At the r2SCAN+rVV10 level, orthorhombic Hg4 S1 Se3(210) surface [Pmn2₁] (remark: perhaps lowered by a distortion) shows a surface energy σ of 0.27 J m-2.

At the anisotropic Eliashberg theory in r2SCAN level, trigonal La3 N2 S1 [P3̄m1] shows an anisotropic Eliashberg Tc (r2SCAN, with any spin-orbit correction) of 0.0 K.

According to r2SCAN+rVV10, rhombohedral Hg1 S1 Te1 Zn1 [R3m] has a D_calc of 6.62 g/cm3, an energy above the convex hull of competing phases of 153 meV/atom and an atomization energy per atom of 2.42 eV/atom.

At the DFT-r2SCAN level, cubic Cd1 Po1 [F4̄3m] shows a bulk elastic modulus of 35 GPa.

At the DFT-r2SCAN level, Heusler Pd₂MnIn (remark: the magnetic order is undecided) shows a net magnetization of 1.11 μ_B/atom.

According to r2SCAN+rVV10, orthorhombic Ge2 Pd3 [Cmcm] has a bandwidth of hyperbolic dispersion of 0.00 eV, a C* value in CIELAB colour space of 4, a CIELAB L* of 80, a red–green coordinate a* of 0.00, a yellowness (b*) of 4 and a minimum plasma energy over polarizations of 4.45 eV.

According to DFT-r2SCAN, BaCrReO6 [P312] has a volume per atom of 14.6 A^3/atom.

At the DFT-HSE06 level, RbReO4 [I41/a] shows a net magnetization of 0.00 μ_B/atom.